Computed values

crystal & system & theory & remark & N 1s photoelectron peak position on a vacuum-referenced binding-energy scale calibrated with one experimental line [eV] \\
\hline
(101)-oriented α-cristobalite SiO$_2$ with 4.9 × 10¹⁴ surface NH$_2$ groups/cm² & surface N atom (bonded to 2 H and Si; level with the surface's top heavy atom; one of 4 alike) & r2SCAN ΔSCF on r2SCAN+rVV10 geometries & its lab check passed, but had no case like this; one of several forms of this termination; the surface is metastable, as it has a lower form & 403.10 \\